Computed values

DD-PBE0 gives a-In-Ga-Zn-O (In:Ga:Zn = 2:1:3) containing an H_i defect (independent structural model 4 with 162 atoms) (remark: a learned potential made the glass; not checked against measurements) a +1/-1 charge-state transition level measured downward from the CBM (each charge at its preferred site, non-hydride configurations excluded at -1) of -0.74 eV and an Ec − E(+1/-1), lowest-energy site for each charge state of -0.42 eV. CCSD(T)//ωB97X-D3(BJ) predicts that the gas-phase electron-impact dissociative ionization e + TeBr2 → TeBr⁺ + Br + 2e (remark: not checked against measurements) has a thermochemical onset at 0 K of 10.67 eV. r²SCAN predicts that a Ga atom (bonded to 4 O; 3.50 Å from the defect) at interstitial H (charge -1; as H on metal; nearest metals Ga at 1.6 Å, In at 2.1 Å, In at 2.7 Å, Zn at 3.3 Å and In at 3.4 Å) in a-InGaZnO4 (remark: such values missed their lab check; a learned potential made the glass; usually not the lowest form at this charge) has a nuclear quadrupole coupling constant C_Q of ⁷¹Ga of 29.3 MHz and a quadrupolar asymmetry parameter ηQ of 0.49. RPBE on r2SCAN geometries predicts that an Au substitutional on N in trigonal tantalum nitride Ta₂N (P-31m) (lowest-energy inequivalent site, rich limits bounded by the elemental phases or spontaneous vacancy formation, competing compounds not considered) (remark: not checked against measurements) has a solution energy of Au under Ta-rich conditions, relative to bulk Au of 5.65 eV and a solution energy of Au under N-rich conditions, relative to bulk Au of 8.00 eV. PBEsol ΔSCF on HSE06 geometries gives an O atom (bonded to 2 Ge at 1.81 to 1.84 Å and 1 Al at 2.07 Å; at the interface) in a stack of Al2O3/Ge(001) (remark: atoms' shifts narrowly missed their lab check; one small model of the interface) a ΔBE(O 1s) vs. the amorphous Al2O3 interior mean of -0.02 eV, an O 1s binding energy shift without final-state screening, measured from the average line inside the amorphous Al2O3 of 1.29 eV and a final-state term of ΔEB(O 1s) relative to the mean line inside the a-Al2O3 of -1.31 eV. r2SCAN+rVV10 gives a Pca2_1 ZrO2 (001) slab in vacuum (6 cation layers) (polar axis c, with 1 × (3 O replaced by 2 N) on each face per 27 Å² cell, faces named by its polarization as cut) (remark: not checked against measurements; the film left that phase as it relaxed, and what it became depends on the search; rough, as the bare film leaves this phase) a reaction energy per 3 O replaced by 2 N in the bare film, consuming NH3 and releasing H2O (negative if favorable) of 5.424 eV. ωB97M-V//r2SCAN+rVV10 predicts that the etch step (*Si)SiH2Cl + HF(g) → *SiH + SiH2ClF(g) (HF breaking the last Si-Si back bond) on Si(111), with one H on each top Si atom (1.15 nm² cell) (remark: r2SCAN+rVV10 missed its lab check on barriers) has a forward activation barrier starting from the adsorbed reactant of 1.70 eV, an apparent activation barrier relative to the separated reactants of 1.48 eV and a reverse activation energy from the adsorbed products of 2.78 eV. LC-ωPBE-D3(BJ)/SMD//B3LYP-D4 predicts that the aqueous cleavage of the Si-N bond of Si(NH2)2F-NHSiH3 (a cluster model of silicon nitride) by NH2OH (by its O) (3 additional explicit water molecules, 1 M etchant, associative mechanism) (remark: this method missed its lab check) has a Gibbs free energy change from the separated reactants to the product complex at 25 °C of -24.5 kJ/mol. r2SCAN on HSE06 geometries predicts that the (V_{Ge}–V_{Si}) defect complex in zinc blende Si0.5Ge0.5 (F-43m) (an ordered alloy, charge +1, spin 1/2, about Cs symmetry, nucleus: Ge with 4 Si at 2.38 to 2.44 Å, 5.97 Å from the atom with the most spin, mean of 2 alike) has a spin-up minus spin-down electron count in the atom's Voronoi cell of 0.022 electrons. HISS + transition-state theory with a kT/h prefactor gives Ge dangling-bond defect of the Ge_2O≡Ge type near the interface of GeO2 on Ge(001) (0.9 Å into the Ge from interface 1, total charge 0, reaction: Ge-H + HF → Ge-F + H2) (remark: one path at one site in one model; not checked against measurements) a log₁₀ of the forward reaction rate (s⁻¹) including zero-point energy at 125 °C of -10.7, a log₁₀ of the forward reaction rate (s⁻¹) including zero-point energy at 400 °C of -0.8, a log10 of the backward rate constant in s⁻¹, including ZPE correction, at 125 °C of -11.5 and a log10 of the backward rate constant in s⁻¹, including ZPE correction, at 400 °C of -1.3. LAK on r2SCAN geometries predicts that InGaZnO4 (R3m) with Si on 4% of the In sites (4.9×10²⁰ cm⁻³) (crystal with Ga and Zn in separate layers, periodic array of neutral dopants, at the undoped r2SCAN lattice, no spin-orbit coupling) (remark: the same calculation in HSE06 missed its lab check) has a Fermi energy EF above the valence-band maximum (VBM) of 2.691 eV, a blue shift of the absorption edge of 0.715 eV, an electron conductivity effective mass of 0.362 mₑ and a Drude plasma frequency of 1.37 eV. r2SCAN+rVV10 gives a wurtzite-structured Al0.67Sc0.33N(0001) thin film with titanium (0001) top and bottom electrodes shorted together (monodomain ordered-alloy slab of 8 cation planes, minority cations forming zigzag chains, hcp Ti strained to be commensurate with the slab) (remark: the same calculation in HSE06 missed its lab check; an electrode reconstructed; an interface reacted) a Φn (P pointing away from the interface) of 0.85 eV, an EC − EF at the interface that the polarisation points towards of 1.13 eV, a Schottky barrier for holes ΦBp (P away from the contact) of 2.39 eV and a hole Schottky barrier height with polarization pointing toward the interface of 2.11 eV.